α-AlF3(01-12) at its sixfold site, reaction Al(hfac)3* → Al vacancy + Al(hfac)3(g) at a top Al atom (originally bonded to 6 F), 1.92 nm² cell
functional: HSE06-D3(BJ)//r2SCAN+rVV10
remark: not checked against measurements; a state may be metastable
E_des of the etch product: 2.88 eV